Task: estimate the HSE06 result for a Sn dopant on a Ga site (Sn(Ga)) in GaY₄TeSe₂ [P2/m] (1 in 4).
Answer: ΔE_sub -0.33 eV